DFT results

Formula & Space group & Case & Functional & Remark & Result \\
\hline
lithium niobite (LiNbO₂) & - & Co_Li, 1 in every 8 substituted & GGA-PBEsol & - & net spin magnetisation per cell 2 Bohr magnetons; largest atomic spin magnetic moment 1.857 Bohr magnetons \\
Y₂Sc₄InN₇ & R-3m, No. 166 & neutral v_Sc (site 2 of 2), simulation box of 42 atoms & r²SCAN & doubtful: the moment doesn't fit the electron count, so bands are partly filled on this k-mesh & net spin magnetisation per cell 1.625 Bohr magnetons; largest atomic spin magnetic moment 0.241 Bohr magnetons \\
InGa₂AlAs₄ & I-42m, No. 121 & Ge_Ga, 1 in every 10 substituted & r²SCAN & - & substitutional energy 1.65 eV \\
ZrBi & P4/nmm & - & r²SCAN & - & DOS within ~0.2 eV of EF 0.545 states/eV per atom; Fermi velocity averaged over the Fermi surface 5.358 10⁵ m/s \\